First-principles data

r²SCAN+rVV10 gives initially bare 4H-SiC(11-20), after adsorbing 14.9 HCl per nm² (1.07 nm² cell) (remark: a rebuilt layer, which a real surface needn't reach; this method missed its lab check on level shifts) an E_vac(modified) − E_vac(unmodified), each relative to the potential deep in the slab of 0.87 eV.